Computed values

InSc5N6 (space group No. 65), neutral interstitial hydrogen atom, 24-atom simulation cell, with respect to the elemental phases by PBEsol => defect formation energy 1.04 eV
SnTiSr2O6 (space group No. 87), neutral strontium vacancy, 30-atom simulation cell, with respect to the elemental phases by r²SCAN+D3(BJ) (remark: doubtful: it includes the strain energy of another functional's geometry) => defect formation energy 10.18 eV